[r2SCAN] low-density amorphous InGaZnO4 (5.53 g/cm³), Zn atom (neighbours O at 1.91, 1.92 and 1.98 Å; H at 1.75 Å; nearest metal Zn at 3.09 Å; 1.75 Å from the defect) at interstitial H (charge 0; as H on metal; nearest metals Zn at 1.7 Å, Zn at 1.8 Å, Ga at 3.1 Å, Zn at 3.4 Å and Ga at 3.6 Å) (remark: a learned potential made the glass; the structure isn't a minimum in HSE06; the isotropic part lacks core polarization; this form is never the stable one in HSE06): contact hyperfine coupling to the Zn-67 nucleus = -25.8 MHz, principal value of A(⁶⁷Zn) with the smallest magnitude = -8.9 MHz, zinc-67 principal hyperfine parameter A of intermediate magnitude = -28.5 MHz, principal ⁶⁷Zn hyperfine coupling constant of largest magnitude = -39.9 MHz
[HSE06 on r2SCAN geometries] amorphous Ga-Zn oxide (Ga:Zn = 1:5), Zn atom (neighbours O at 2.01, 2.07 and 2.11 Å; H at 1.70 Å; nearest metal Zn at 2.61 Å; 1.7 Å from the defect) at an O vacancy holding one H (charge 0; as H on metal; the missing O was bonded to 4 Zn; nearest metals Zn at 1.7 Å, Zn at 2.1 Å, Zn at 2.2 Å, Zn at 2.7 Å and Ga at 3.2 Å) (remark: not checked against measurements; a learned potential made the glass; it may ionize in a larger cell; the isotropic part lacks core polarization; this form is never the stable one in HSE06): contact hyperfine coupling to the Zn-67 nucleus = 122 MHz, principal value of A(⁶⁷Zn) with the smallest magnitude = 115 MHz, zinc-67 principal hyperfine parameter A of intermediate magnitude = 117 MHz, principal ⁶⁷Zn hyperfine coupling constant of largest magnitude = 134 MHz
[LAK on r2SCAN geometries] a-GaZnO (Ga:Zn = 1:1), Zn atom (neighbours O at 1.94, 2.02, 2.03 and 2.11 Å; H at 1.89 Å; nearest metal Zn at 2.80 Å; 1.89 Å from the defect) at interstitial H (charge 0; as H on metal; nearest metals Zn at 1.8 Å, Zn at 1.9 Å, Ga at 2.5 Å, Ga at 3.2 Å and Zn at 3.5 Å) (remark: a learned potential made the glass; the structure isn't a minimum in HSE06; the isotropic part lacks core polarization; this form is never the stable one in HSE06): contact hyperfine coupling to the Zn-67 nucleus = -27.1 MHz, principal value of A(⁶⁷Zn) with the smallest magnitude = -17.8 MHz, zinc-67 principal hyperfine parameter A of intermediate magnitude = -27.2 MHz, principal ⁶⁷Zn hyperfine coupling constant of largest magnitude = -36.4 MHz